Calculated properties

crystal	symmetry	method	lowest ω_opt(Γ) (< 0 if imaginary) [1/cm]
orthorhombic CdMg2SeTe2	C222	DFT-HSE06	29.51